Simulation summary

[ωB97M-V/C-PCM//B3LYP-D4] breaking of the Si-O bond in a cluster model of SiO2, Si(OSiH3)(OH)F-OSiH3, on reaction with HF2⁻ in the aqueous phase, 1 M etchant, 3 more waters treated explicitly, associative channel (remark: this method missed its lab check): maximum Gibbs energy rise from the reactants or any minimum to a later transition state at 25 °C = 44.2 kJ mol⁻¹, log10 of the Eyring rate constant per bond (s⁻¹) at 25 °C and 1 M etchant = 5.0
[PBE0-D3(BJ)/SMD//B3LYP-D4 with 12 explicit outer waters] dissociation of aqueous [Ag(HSO4)(H2O)3] into H⁺ and [Ag(SO4)(H2O)3]⁻, ligand, in any protonation state: sulfate (remark: the same calculation in ωB97M-V/SMD missed its lab check; the method's mean absolute error on like measurements is 2.2 log units): acid dissociation constant (pKa) at 25 °C = 1.8
[r2SCAN+rVV10] α-cristobalite SiO2(101) surface with 4.9 single silanol groups per nm², surface O atom (bonded to Si, and to S of the adsorbate; 1.2 Å below the adsorbate-free surface's top heavy atom) beside adsorbed atomic S, areal coverage of 0.61 per square nanometer (remark: at best metastable, as a reacted form is lower; a bond of the surface opens): length of the O–Si bond = 1.63 Å, substrate–adsorbate bond distance d(O–S) = 1.67 Å
[B2GP-PLYP-D3(BJ)//ωB97X-D3(BJ)] the gas-phase dissociation IrO → Ir + O (remark: not checked against measurements; includes a large, rough spin-orbit shift; a ground state's spin is unsure): bond dissociation energy at 0 K = 4.80 eV
[rev-vdW-DF2 on r2SCAN+rVV10 geometries] fluorine-doped silicate glass (SiOF) with 7 at% F (Si36F8O68 supercell), one NO molecule, bottleneck in one glass cell, ring composition 9 Si + 9 O, center-to-nearest-atom distance 1.58 Å in the unperturbed host, shortest contact r(N···F) = 2.38 Å (remark: not checked against measurements; the glass is a bond-switching model; the search can miss sites where the gas takes an electron or reacts; a lower path may be missing): activation energy for permeation, from the gas phase to the top of the easiest path through the glass = 0.68 eV, energy barrier for diffusion along the easiest path through the glass (highest point minus lowest-energy site) = 0.99 eV
[a collision-limit estimate on PBE0-D3(BJ) with Lindemann falloff] gas-phase reaction HCN → CN + H (remark: not checked against measurements): log10(k_max / s⁻¹) at 300 °C in 100 Pa N2, with k_max an upper bound on the rate constant = -37.8
[HSE06 on r2SCAN geometries] amorphous InGaZnO_x (In/Ga/Zn molar ratio 1/3/2), Ga atom (bonded to 4 O; 3.59 Å from the defect) at interstitial H (charge -1; as H on metal; nearest metals Ga at 1.6 Å, Zn at 1.8 Å, Ga at 3.0 Å, Ga at 3.3 Å and Zn at 3.4 Å) (remark: such values missed their lab check; a learned potential made the glass; usually not the lowest form at this charge): ⁷¹Ga quadrupolar coupling constant C_Q = -20.6 MHz
[r2SCAN on r2SCAN+rVV10 geometries] free-standing (010) slab of antipolar orthorhombic (Pbca) Hf0.5Zr0.5O2 with 6 cation layers, clean film at a biaxial strain of +1.5%, Hf planes alternating with Zr planes, indexed to a 10.0 × 5.2 × 5.1 Å bulk cell (remark: not checked against measurements): surface energy σ (mean of both faces, relative to the equally strained crystal) = 1.68 J/m^2, energy relative to the unstrained bulk monoclinic (P21/c) phase = 510.2 meV per cation, relative energy of the identically strained bulk counterpart (unstrained monoclinic P21/c bulk taken as zero) = 53.8 meV per cation, abs. face-to-face vacuum-level offset = 0.04 eV
[scalar-relativistic ωB97M-V] isolated neutral Al–Ir atom pair, lowest state found, E(AB) − E(A) − E(B) (remark: not checked against measurements): E_int at R = 0.25 Å = 9389.9 eV, E_int at R = 0.3 Å = 5995.0 eV, E_int at R = 0.35 Å = 4024.8 eV, E_int at R = 0.4 Å = 2806.4 eV, E_int at R = 0.45 Å = 1999.2 eV, E_int at R = 0.5 Å = 1445.7 eV
[ωB97X-D3(BJ)] gaseous LuMe, name: methyllutetium: ZPVE = 0.881 eV, smallest harmonic wavenumber = 295 cm⁻¹, max. harmonic vib. freq. = 3070 cm⁻¹
[HSE06 on r2SCAN geometries] amorphous InGaZnO4, Ga atom (bonded to 5 O; 3.51 Å from the defect) at interstitial H (charge -1; as a hydroxyl; nearest metals Ga at 2.3 Å, Ga at 2.4 Å, Zn at 2.4 Å, In at 2.6 Å and Zn at 2.7 Å) (remark: such values missed their lab check; a learned potential made the glass; it may ionize in a larger cell; metals trap two of the electrons, and in HSE06 such forms are almost never as stable as charge +1; includes a lasting rearrangement of the glass): ⁷¹Ga quadrupolar coupling constant C_Q = 15.4 MHz
[r2SCAN+rVV10] bare (0001) face of ruthenium, tetrakis(ethylmethylamido)hafnium adsorbed, cell footprint 1.01 nm² (remark: crowded by its periodic images): adsorption energy of the intact molecule, negative when bound = -3.86 eV
[LAK on r2SCAN geometries] amorphous InZnO_x (In/Zn = 1/5), Zn atom (bonded to 4 O at 1.90 to 2.11 Å), pristine, quenched model 1 (remark: such values missed their lab check; a learned potential made the glass): electric quadrupole interaction constant C_Q(⁶⁷Zn) = -25.3 MHz
[r2SCAN] amorphous InGaZnO_x (In/Ga/Zn molar ratio 1/4/1), O atom (bonded to 1 In and 2 Ga; 3.86 Å from the defect) at interstitial H (charge -1; as H on metal; nearest metals Ga at 1.6 Å, Ga at 2.5 Å, In at 2.7 Å, Ga at 2.9 Å and Ga at 3.4 Å) (remark: such values missed their lab check; a learned potential made the glass; usually not the lowest form at this charge): ¹⁷O C_Q = 6.40 MHz, electric-field-gradient (EFG) asymmetry η = 0.22
[r2SCAN] Pt3Ga (I4/mcm), r2SCAN structure (remark: the lattice has imaginary phonons at 295 K in one or more functionals): ⟨v_F⟩ = 4.41 ×10⁵ m/s
[transition-state theory on r2SCAN+rVV10] bare (-111) surface of monoclinic HfO2, reaction ZrCl4 → ZrCl3* + Cl* (dissociative adsorption), cell cross-section 1.31 nm² parallel to the surface (remark: this method missed its lab check on barriers): log10 k_ads→TS (k in s⁻¹) at 100 °C = 6.5, log10 k_ads→TS (k in s⁻¹) at 200 °C = 7.8, log10 k_ads→TS (k in s⁻¹) at 300 °C = 8.7, log10 k_ads→TS (k in s⁻¹) at 400 °C = 9.3
[HSE06 on r2SCAN geometries] amorphous In2O3, In atom (bonded to 5 O; 3.04 Å from the defect) at interstitial H (charge -1; as a hydroxyl; nearest metals In at 2.7 Å, In at 2.8 Å, In at 2.9 Å, In at 3.0 Å and In at 3.1 Å) (remark: such values missed their lab check, which had only other elements; a learned potential made the glass; it may ionize in a larger cell; metals trap two of the electrons, and in HSE06 such forms are almost never as stable as charge +1; the sign means little, as η is near 1): ¹¹⁵In quadrupolar coupling constant C_Q = -147 MHz
[PBE0-D3(BJ)//ωB97X-D3(BJ)] gas-phase dissociation AlMe(NHMe) → Al(NHMe) + CH3 (remark: not checked against measurements): bond dissociation energy at 0 K = 1.78 eV
[harmonic transition-state theory on optB88-vdW//rev-vdW-DF2] surface reaction CH2NH2_ads → CH2NH_ads + H_ads on CoSi2(110), Co/Si termination (remark: the same calculation in rev-vdW-DF2 missed its lab check on barriers): 200 °C forward rate constant, log10(k/s⁻¹) = 6.2, 300 °C forward rate constant, log10(k/s⁻¹) = 7.4, 400 °C forward rate constant, log10(k/s⁻¹) = 8.3, log10 of the reverse rate constant in s⁻¹ at 300 °C, per site at unit coverages = 5.4
[r2SCAN+rVV10] hydroxylated wurtzite ZnO(0001) (5.6 bridging OH nm⁻²), reaction O-H* + ZrCp(NMe2)3 → O-Zr(C5H5)(NMe2)2* + HNMe2 (first ligand exchange), cell cross-section 1.08 nm² parallel to the surface (remark: other bonds change too; the polar slab has an unscreened field): change in activation energy on including ZPE, with the adsorbed state as the initial state = -0.11 eV, zero-point vibrational energy (ZPVE) correction to the TS energy, relative to the separated reactants = -0.06 eV, zero-point correction to ΔE_rxn, from the separated reactants to the separated products = 0.04 eV
[LAK on r2SCAN geometries] amorphous InGaZnO_x (In/Ga/Zn molar ratio 1/1/4), interstitial H (charge 0; as H on metal; nearest metals Zn at 1.7 Å, Zn at 2.0 Å, Zn at 3.0 Å, Zn at 3.2 Å and In at 3.3 Å) (remark: not checked against measurements; a learned potential made the glass; the structure isn't a minimum in HSE06; this form is never the stable one in HSE06): square root of the second central moment of the full EPR spectrum due to In, Ga and H hyperfine interactions = 15.2 mT, overall ESR hyperfine broadening from In, Ga and H nuclei (standard deviation σ, single dominant nucleus excluded) = 3.3 mT, unpaired-spin participation ratio relative to the cell size (about 160 atoms) = 0.043
[ωB97M-V//r2SCAN+rVV10 with a CCSD(T) cluster correction] Cl-terminated Si(001)-(2×1) with rebonded SB steps, reaction SiH4(g) + Cl* → H* + SiH3Cl(g) (exchange with a surface group; the two bonds swap partners) at a surface Si atom that is rebonded to a step, cell cross-section 4.73 nm² parallel to the surface (remark: not checked against measurements): precursor-state adsorption energy before reaction (negative = bound) = -0.33 eV, energy of the separated products relative to the separated reactants = -0.05 eV, reaction energy from separated reactants to adsorbed products, before desorption = -0.24 eV, product desorption energy = 0.19 eV
[ωB97M(2)//PBE0-D3(BJ)] the gas-phase reaction Ca(NH2)2 → Ca(NH2) + NH2 (remark: not checked against measurements): BDE_298 = 311.9 kJ mol⁻¹
[rev-vdW-DF2] *MoH2 + *H → *MoH + *H2 on Mo(321) (remark: this method puts whole depositions too far uphill): ΔE_rxn (species adsorbed separately) = 0.97 eV
[PBE0-D3(BJ)//ωB97X-D3(BJ)] gas-phase dissociative electron attachment e⁻ + EtCOOH → CH2C(O)OH⁻ + CH3, parent molecule: propionic acid (remark: not checked against measurements): thermodynamic threshold (T = 0 K) = 1.94 eV
[r2SCAN+rVV10] wurtzite AlN with Mg on 18.8% of the cation sites and compensating vacancies on 6.25% of the N sites, no applied stress, one SQS realization with cell contents Al39Mg9N45: average Born effective charge of Al perpendicular to the c axis = 2.48 e, average Born effective charge of Al along the c axis = 2.58 e, average Born effective charge of Mg perpendicular to the c axis = 1.77 e, average Born effective charge of Mg along the c axis = 2.06 e, average Born effective charge of N perpendicular to the c axis = -2.50 e, average Born effective charge of N along the c axis = -2.65 e
[DD-r2SCAN] alpha-Al2O3 (R-3c), P on O's site, net spin 1 μB at charge +2 and 0 μB at charge +1, in a metastable form at charge +1 (remark: one charge is never the lowest (negative U); such barriers missed their lab check, and real ones can be far lower): ΔE_b for h⁺ capture (Marcus), initial charge state +1 = 0.83 eV
[r2SCAN+rVV10] otherwise H-covered GaN(0001), reaction NH3(g) + CH3* → NH2* + CH4(g) (exchange with a surface group; the molecule's H atom bonds to the surface group's C atom, and the rest of the molecule stays on the surface) at a surface B atom next to Ga, H on three top atoms in four, a neighbouring Ga bears H, 1.05 nm² cell: change in activation energy on including ZPE, with the adsorbed state as the initial state = -0.19 eV, zero-point vibrational energy (ZPVE) correction to the TS energy, relative to the separated reactants = -0.05 eV, ΔZPE_ads before reaction = 0.14 eV, zero-point correction to ΔE_rxn, from the separated reactants to the separated products = -0.03 eV
[r2SCAN + Landauer transport] θ-CuAl2 (101)[010] STGB containing Cl substituted for Al, 4.34 solutes per nm² of boundary (remark: this method missed its lab check on pure metals' clean boundaries; a lower structure of the clean boundary exists; may not be converged): added area-specific resistance vs. the undoped boundary = 0.373 fΩ m², resistance-area product = 1.04 fΩ m², average reflection probability R = 50.4 %, area-normalised Landauer conductance, G/A = 0.4843 ×10¹⁵ S/m²
[HSE06 on r2SCAN+rVV10 geometries] cubic rocksalt (B1) AlN with 50% chromium substitution on the cation sublattice, no applied stress, one SQS realization with cell contents Al24Cr24N48 (remark: this method missed its lab check; an electronic state is unsure): calculated energy gap (counting any defect levels) = 1.69 eV
[r2SCAN-D4//ωB97X-D3(BJ)] gas-phase dissociative electron attachment e⁻ + Hacnac → CH3NHC(CH3)CHCO + CH3⁻, parent molecule: 4-methylamino-3-penten-2-one (remark: not checked against measurements): thermodynamic threshold (T = 0 K) = 3.52 eV
[r2SCAN] amorphous InGaZnO_x (In/Ga/Zn molar ratio 1/3/6), H atom (neighbours Ga at 1.62 Å (which has 3 O), Zn at 1.84 Å (3 O); nearest O at 2.66 and 2.80 Å) at an O vacancy holding two H (charge 0; as two H on metals; the missing O was bonded to 1 Ga and 3 Zn; nearest metals Ga at 1.9 Å, Zn at 2.0 Å, Zn at 2.0 Å, Zn at 2.3 Å and Ga at 3.4 Å) (remark: such values missed their lab check, which had only other elements; a learned potential made the glass): ²H NMR quadrupolar coupling parameter C_Q = 0.073 MHz, electric-field-gradient (EFG) asymmetry η = 0.23